An O atom (of a hydroxyl; neighbours Ga at 1.91 Å (which has 4 O), Zn at 2.01 Å (4 O), In at 2.41 Å (6 O); H at 0.996 Å; 1.0 Å from the defect) at interstitial H (charge +1; as a hydroxyl; nearest metals Zn at 2.4 Å, Ga at 2.5 Å, Ga at 2.5 Å, In at 2.6 Å and In at 3.0 Å) in amorphous InGaZnO4 of low density (5.53 g/cm³) was studied in LAK on r2SCAN geometries (remark: such values missed their lab check; a learned potential made the glass), where its C_Q(¹⁷O) equals -5.31 MHz and its η (EFG) equals 0.61.